{"compound": "amorphous In-Zn oxide (In:Zn = 1:2)", "system": "In atom (with a share of the trapped electrons; neighbours O at 2.11, 2.25 and 2.30 Å; nearest metal Zn at 2.88 Å; 2.44 Å from the defect) at interstitial H (charge -1; as a hydroxyl; nearest metals Zn at 2.3 Å, In at 2.4 Å, Zn at 2.5 Å, Zn at 2.6 Å and In at 3.1 Å)", "method": "HSE06 ΔSCF on r²SCAN geometries", "remark": "not checked against measurements; a learned potential made the glass; it may ionize in a larger cell; metals trap two of the electrons, and in HSE06 such forms are almost never as stable as charge +1; includes a lasting rearrangement of the glass; without the cell's charged background, about 0.2 eV higher per unit of positive charge", "core-level In 3d binding-energy shift (relative to its element's mean in the defect-free film) [eV]": -0.59}
{"compound": "a-InGaO (In:Ga = 2:1)", "system": "In atom (with a share of the trapped electrons; neighbours O at 2.13, 2.19 and 2.40 Å; nearest metal In at 3.12 Å; 4.07 Å from the defect) at an O vacancy holding one H (charge -1; as H on metal; the missing O was bonded to 4 In; nearest metals In at 2.0 Å, In at 2.2 Å, In at 2.4 Å, In at 2.6 Å and Ga at 3.4 Å)", "method": "r²SCAN ΔSCF", "remark": "not checked against measurements; a learned potential made the glass; it may ionize in a larger cell; metals trap two of the electrons, and in HSE06 such forms are almost never as stable as charge +1; includes a lasting rearrangement of the glass; without the cell's charged background, about 0.2 eV higher per unit of positive charge", "core-level In 3d binding-energy shift (relative to its element's mean in the defect-free film) [eV]": -0.66}
{"compound": "amorphous In-Ga-Zn-O (In:Ga:Zn = 10:1:1)", "system": "In atom (neighbours O at 2.11, 2.16, 2.18 and 2.22 Å; H at 1.76 Å; nearest metal In at 3.09 Å; 1.76 Å from the defect) at an O vacancy with one H 2.3 Å away (charge -1; as H on metal; the missing O was bonded to 3 In; the metals nearest to the vacant site are In at 1.5 Å, In at 1.9 Å, In at 2.3 Å, In at 3.1 Å and In at 3.5 Å)", "method": "HSE06 ΔSCF on r²SCAN geometries", "remark": "not checked against measurements; a learned potential made the glass; it may ionize in a larger cell; metals trap two of the electrons, and in HSE06 such forms are almost never as stable as charge +1; without the cell's charged background, about 0.2 eV higher per unit of positive charge", "core-level In 3d binding-energy shift (relative to its element's mean in the defect-free film) [eV]": -0.21}
{"compound": "amorphous In-Ga-Zn-O (In:Ga:Zn = 2:3:1)", "system": "In atom (neighbours O at 2.09, 2.11, 2.13, 2.19 and 2.19 Å; nearest metal Zn at 3.38 Å; 2.41 Å from the defect) at an O vacancy (charge +2; the missing O was bonded to 4 In; nearest metals In at 2.2 Å, In at 2.4 Å, In at 2.6 Å, Ga at 2.7 Å and In at 2.8 Å)", "method": "r²SCAN ΔSCF", "remark": "not checked against measurements; a learned potential made the glass; without the cell's charged background, about 0.2 eV higher per unit of positive charge", "core-level In 3d binding-energy shift (relative to its element's mean in the defect-free film) [eV]": 0.47}